Calculated properties

amorphous TiO$_2$ surface with an OH density of 4.1 nm⁻², reaction [C2H5O]* + MoCl5 → Cl* + [C2H5O]MoCl4 at a full inhibitor layer of ethanol (bound by EtOH + OH* → C2H5O* + H2O; 4.1 per nm²), less one molecule per cell,, supercell area of 1.46 nm² by rev-vdW-DF2//r2SCAN+rVV10 (remark: not checked against measurements; one patch of a glass that a learned potential made) -> overall reaction energy, separated reactants to separated products -0.45 eV
alpha-quartz silicon dioxide, Ir at an interstitial site ($\mathrm{Ir_{i}}$), μ$_{tot}$(q = -1) = 0 μB, μ$_{tot}$(q = -2) = 1 μB, q = -2 in a metastable atomic configuration by HISS -> generalised configuration coordinate offset ΔQ between the -1 and -2 charge states 11.25 amu^½ Å, maximum ionic displacement between the -1 and -2 charge states 0.87 Å
EtSH/Cu(100) (clean surface), intact molecule, surface coverage 0.99 nm^-2 by vdW-DF2 (remark: the same calculation in r2SCAN+rVV10 missed its lab check) -> adsorption energy, defined as E(adsorbate/surface) − E(surface) − E(free adsorbate) -0.56 eV
ZrO2 in P42/nmc, Sc on Zr's site by HSE06 -> nearest-neighbor Sc-O distance (charge state +1) 2.01 Å, off-center distance of the Sc dopant, charge state +1 0.30 Å
Nb$_2$Se in No. 12, crystal structure from r²SCAN, cell edges b, c, a in order of increasing length by r2SCAN + spin-orbit coupling -> product of bulk resistivity and electron mean free path ρ$_{0λ}$ (constant λ, conductivity averaged over directions) 26.7 ×10⁻¹⁶ Ω m²
amorphous In-Ga-Zn-O (In:Ga:Zn = 1:3:2), Ga atom (bonded to 5 O; to 4 O without the defect; 3.84 Å from the defect) at an O vacancy holding one H (charge -1; as H on metal; the missing O was bonded to 1 In, 1 Ga and 1 Zn; nearest metals Zn at 1.8 Å, In at 2.3 Å, Ga at 2.8 Å, Zn at 3.2 Å and Ga at 3.5 Å) by LAK on r2SCAN geometries (remark: such values missed their lab check; a learned potential made the glass; metals trap two of the electrons, and in HSE06 such forms are almost never as stable as charge +1; includes a lasting rearrangement of the glass) -> ⁷¹Ga QCC (C_Q) -15.2 MHz
tetragonal barium titanium oxide, Cr at an interstitial site ($\mathrm{Cr_{i}}$) by r2SCAN with HSE06 band edges (remark: the perfect host is probably unstable at 0 K; a lower state may be missing; less sure for a partly filled d or f shell; an unsure finite-size correction; a charge may not be stable; the host's gap is unsure) -> (5+/6+) defect level above the top of the valence band 0.58 eV, (5+/6+) defect level below the bottom of the conduction band 2.72 eV
wurtzite gallium(III) nitride, N monovacancy (VN), charge +2, spin 1/2, about C3v symmetry, nucleus: Ga with 4 N at 1.94 to 1.95 Å, 3.25 Å from the atom with the most spin by PBEsol on HSE06 geometries (remark: this charge is never the stable one) -> ⁶⁹Ga quadrupolar coupling constant C$_Q$ -4.38 MHz, ∫(ρ↑ − ρ↓) dV over the atom's Voronoi cell 0.004 electrons
interstitial hydrogen in amorphous gallium zinc oxide (Ga:Zn = 1:1), charge: -1, H–Ga bond: 1.60 Å, H–Zn bond: 1.75 Å, nearest O to H: 2.67 Å by r²SCAN (remark: a learned potential made the glass; this method's wavenumbers just missed their lab check) -> highest harmonic wavenumber of H 1913 cm^-1, Bader atomic charge of H -0.46 e
reaction MoCl$_5$* + Zn* → MoCl$_4$* + ZnCl* on the Mo(110) surface by optB88-vdW//rev-vdW-DF2 (remark: this method puts whole depositions too far uphill) -> surface reaction energy ΔE, each adsorbate in its own cell -0.82 eV
monoclinic hafnium dioxide in No. 14, B at an interstitial site ($\mathrm{B_{i}}$), N↑ − N↓ equivalent to 0 μB at q = +1 and 1 μB at q = 0 by r²SCAN (remark: one charge is never the lowest (negative U); the host also self-traps holes; such energies were too low in their lab check) -> vertical PL energy, valence band hole captured by the defect at q = 0 2.81 eV
bare Co(0001) surface, C atom (in CH3; bonded to 3 H, and to 3 Co of the surface) of reacted AlMe2Cl (split into CH3Al (on Co), CH3 (on Co) and Cl (on Co)), adsorbate coverage of 1.19 per nm² by PBEsol ΔSCF on r2SCAN+rVV10 geometries (remark: its lab check passed, but had no case like this; other products may be lower) -> E$_B$(C 1s) (E$_F$ = 0, calibrated to one experimental line) 283.93 eV
am-InGaZnO$_4$, O atom (neighbours Ga at 1.89 Å (which has 5 O), In at 2.07 Å (6 O), In at 2.28 Å (6 O), In at 2.52 Å (6 O)), non-defective cell, melt-quench realization 1, spectrum broadened by 1 eV, photon energies calibrated using the experimental ZnO peak by r2SCAN with a full core hole (remark: not checked against measurements; a learned potential made the glass) -> O K-edge absorption intensity at the top of peak 1 of 3 (as a cross section) 0.96 Mb, oxygen K-edge photoabsorption cross section at peak 2 of 3 0.77 Mb, O K-edge XAS peak height (absolute cross section, 3rd of 3 peaks) 0.81 Mb
displacement of one H$_2$O from aqueous [Fe(H$_2$O)$_6$]³⁺ by C$_4$H$_4$O$_4$²⁻ to form [Fe(C$_4$H$_5$O$_4$)(OH)(H$_2$O)$_4$]⁺, ligand, in any protonation state: succinate by r2SCAN-D4/SMD//B3LYP-D4 with no outer waters (remark: the same calculation in ωB97M-V/SMD missed its lab check; the method's mean absolute error on like measurements is 8.8 log units) -> binding constant expressed as log10 K at 25 °C 30.2
face-centered cubic metallic rhodium, substitutional Sb atom (SbRh) by PBEsol (remark: this method missed its lab check) -> change in defect formation energy at -1.5% volumetric strain under hydrostatic deformation 153 meV, change in defect formation energy at +1.5% volumetric strain under hydrostatic deformation -149 meV, ΔE$_f$ at -2% biaxial strain in the (111) plane 292 meV, ΔE$_f$ at +2% biaxial strain in the (111) plane -304 meV, formation energy change ΔE$_{form}$ (uniaxial stress ∥ [100], -1% strain) 37 meV, formation energy change ΔE$_{form}$ (uniaxial stress ∥ [100], +1% strain) -41 meV
Al(C2H5)3 adsorbed on Al/Ni-terminated NiAl(110) precovered with 6.4 Cl per nm², 0.94 nm² cell by rev-vdW-DF2 (remark: the layer rearranges into a higher form than its reference, and a lower one may exist; it may split as it lands; the search may have missed a lower arrangement of the layer) -> Bader net charge Q$_{ads}$ 0.09 e, ΔWF on adsorption 0.11 eV, harmonic ν$_{max}$ of the adsorbate 2996 cm^-1